DFT results

crystal  case  method  result
AlH$_2$(a) → AlH(a) + H(a) on the Al-terminated (10$\bar{1}$1) face of Ni$_2$Al$_3$  -  rev-vdW-DF2  Al-H bond length in the transition state (breaking bond) 3.00 Å; modulus of the imaginary harmonic frequency of the transition structure on a rigid slab 263 cm^-1; zero-point vibrational energy correction to the forward reaction barrier -0.07 eV
the reaction AlH(N(CH3)2)2* → Al(N(CH3)2)2* + H* on Al-terminated D023-ZrAl3(110)  -  rev-vdW-DF2  Al-H bond length in the transition state (breaking bond) 3.02 Å; modulus of the imaginary harmonic frequency of the transition structure on a rigid slab 316 cm^-1; net Bader charge of the adsorbate at the transition state -1.44 e; zero-point vibrational energy correction to the forward reaction barrier -0.07 eV
the reaction AlH(acac)* → Al(acac)* + H* on Al/Ru-terminated RuAl(110)  acac: acetylacetonate  rev-vdW-DF2  Al-H bond length in the transition state (breaking bond) 2.55 Å; modulus of the imaginary harmonic frequency of the transition structure on a rigid slab 421 cm^-1; net Bader charge of the adsorbate at the transition state 0.89 e; zero-point vibrational energy correction to the forward reaction barrier -0.05 eV